First-principles data

| crystal | space group | functional | bulk elastic modulus [GPa] |
|---|---|---|---|
| Li2CaRuSi | P4/nmm | r²SCAN | 36 |